* layered hexagonal Ga0.75Sc0.25N doped with 2.08 cat% In, held flat, no applied stress, one SQS realization with cell contents Ga35Sc12InN48: r2SCAN+rVV10 (remark: not checked against measurements) total energy relative to the wurtzite structure 267.9 meV per formula unit
* polar Pca2₁ phase of ZrO2 with 12.5 cat.% In and compensating vacancies on 3.12% of O sites, zero pressure, single Zr28In4O62 SQS realization, uniform (no nucleation or domain walls) switching through the tetragonal phase: r2SCAN+rVV10 mean anion–cation relative displacement 0.451 Å, Z* of an anion averaged over its travel -1.97 e
* pristine (100) surface of TiN, MoCl5 adsorbed on a full inhibitor layer of hexanethiol (bound by HexSH → C6H13S* + ½ H2; 5.6 per nm²), less one molecule per cell,, in-plane cell area 1.78 nm², pressure of the gas 10 Pa: transition-state theory on r2SCAN+rVV10 (remark: not checked against measurements; the adsorbed precursor is ionized, so this holds only at about one per cell; with estimated vibrations) base-10 logarithm of the equilibrium fractional coverage of the intact adsorbate at 400 °C, without reactions -4.7
* gas-phase protolysis Ru(EtCp)2 + HCOOH → Ru(EtCp)(HCOO) + EtCpH, EtCpH: 1-ethylcyclopentadiene: ωB97M-V//ωB97X-D3(BJ) (remark: this method missed its lab check on transition metals' reaction enthalpies) enthalpy change from reactants to products at 298 K 194.6 kJ/mol, ΔG_rxn (100 °C, 1 bar) 177.5 kJ/mol, ΔG_rxn (200 °C, 1 bar) 173.1 kJ/mol, ΔG_rxn (300 °C, 1 bar) 168.7 kJ/mol, ΔG_rxn (400 °C, 1 bar) 164.4 kJ/mol
* amorphous In-Ga-Zn oxide (In:Ga:Zn = 2:1:1), In atom (neighbours O at 2.12, 2.16, 2.20 and 2.27 Å; nearest metal Ga at 3.18 Å; 2.02 Å from the defect) with the most spin in its sphere at an O vacancy (charge +1; the missing O was bonded to 2 In and 1 Ga; nearest metals In at 2.0 Å, In at 2.1 Å, Ga at 2.8 Å, Zn at 3.7 Å and Ga at 3.8 Å): r2SCAN (remark: not checked against measurements; a learned potential made the glass; this method's Ga and In couplings were 30 to 70% too small in two measured radicals; the isotropic part lacks core polarization; this form is never the stable one in HSE06) ¹¹⁵In Fermi contact hyperfine coupling 4032 MHz, smallest-magnitude eigenvalue of the In-115 hyperfine matrix 3942 MHz, principal ¹¹⁵In hyperfine coupling constant of intermediate magnitude 3946 MHz, ¹¹⁵In A-tensor principal value (largest by absolute value) 4210 MHz
* cubic RuAl in #221, vacancy-assisted Fe migration, substitutional on the Ru site, paired with V_Ru: r2SCAN (remark: this method missed its lab check; an upper bound) activation energy of diffusion at a fixed vacancy concentration 2.22 eV
* diffusion of the Al interstitial or interstitialcy along the Σ19 (331)[1-10] symmetric tilt grain boundary in diamond-cubic Si, charge +1: PBEsol (remark: not checked against measurements; no finite-size charge correction) migration barrier along [1-10] 0.67 eV, migration barrier along [11-6] 1.77 eV
* reaction SiI2N(C(CH3)(NCH3))(CH3)* → SiIN(C(CH3)(NCH3))(CH3)* + I* on Sc/Si-terminated ScSi(010) (axes c < a < b): optB88-vdW//rev-vdW-DF2 (remark: not checked against measurements; the program warned about an electronic state) energy of reaction with all species adsorbed separately -1.81 eV
* the gas-phase reaction Zn(C2H5)F → ZnF + C2H5: PBE0-D3(BJ) (remark: not checked against measurements) molar enthalpy of reaction at 298 K 281.0 kJ/mol, entropy of reaction at 298 K and 1 bar 168 J/(mol K)
* slab model of the orthorhombic Pca21 HfO2 (001) surface (free-standing, 6 cation layers), c as the polar axis, biaxial strain of -1.5%, no adsorbates, positive and negative faces defined by the unrelaxed slab's polarization: r2SCAN+rVV10 (remark: not checked against measurements; the film left that phase as it relaxed, and what it became depends on the search) effective co-ordination number of cation layer 1, counting inwards from the face with positive bound polarisation charge 4.8, effective co-ordination number of cation layer 2, counting inwards from the face with positive bound polarisation charge 6.2, effective co-ordination number of cation layer 3, counting inwards from the face with positive bound polarisation charge 6.5, effective co-ordination number of cation layer 4, counting inwards from the face with positive bound polarisation charge 6.5, effective co-ordination number of cation layer 5, counting inwards from the face with positive bound polarisation charge 6.2, effective co-ordination number of cation layer 6, counting inwards from the face with positive bound polarisation charge 4.8
* cyclo[C(CCH)CHCHCHCHCH] adsorbed on Mo(110) precovered with 10.7 O per nm², 1.12 nm² cell: rev-vdW-DF2 (remark: the layer rearranges into a higher form than its reference, and a lower one may exist; the layer has a lower arrangement that the search missed) net Bader charge of the adsorbate -0.80 e, adsorption-induced work function change -0.79 eV, largest harmonic frequency of the adsorbed species 3111 1/cm
* the second transition state in the aqueous cleavage of the Si-O bond of Si(OH)2-O in the ring Si(OH)2O(SiH2O)2 (a cluster model of strained SiO2) by F⁻, 3 further explicit waters, etchant at 1 mol/L, associative path; at this point: Si-O breaks: B3LYP-D4/C-PCM internuclear distance of the scissile Si–O bond to the leaving group 2.271 Å, magnitude of the unstable-mode frequency 202 1/cm
* gas-phase electron-impact dissociative ionization e + ReH3 → ReH2⁺ + H + 2e: PBE0-D3(BJ)//ωB97X-D3(BJ) (remark: not checked against measurements; a ground state's spin is unsure) thermochemical threshold at 0 K 10.14 eV
* clean W(110) surface, (cyclopentadienyl)tris(dimethylamido)zirconium adsorbed on a full inhibitor layer of aniline (bound by aniline → C6H6N* + ½ H2; 2.0 per nm²), in-plane cell area 1.48 nm², pressure of the gas 10 Pa: transition-state theory on r2SCAN+rVV10 (remark: not checked against measurements; its electronic state is in doubt; with estimated vibrations) base-10 logarithm of the equilibrium fractional coverage of the intact adsorbate at 250 °C, without reactions -5.2
* SiH2Cl2 adsorbed on bare hexagonal La2O3(0001), coverage 0.83 per nm², intact: HSE06-D3//r2SCAN+rVV10 (remark: not checked against measurements; at best metastable, as a reacted form is lower in r2SCAN+rVV10) E_ads (negative for stable adsorption) -1.68 eV
* amorphous In-Ga-Zn oxide (In:Ga:Zn = 2:2:1), O atom (neighbours Ga at 1.88 Å (which has 4 O), In at 2.09 Å (5 O), In at 2.18 Å (6 O)), defect-free, quenched sample 1, 1 eV broadening, energy scale calibrated to ZnO's measured peak: LAK with a full core hole on r2SCAN geometries (remark: not checked against measurements; a learned potential made the glass) O K-edge XANES peak height (absolute cross section, peak 1 of 2) 1.01 Mb, O K-edge XANES peak height (absolute cross section, 2nd of 2 peaks) 0.88 Mb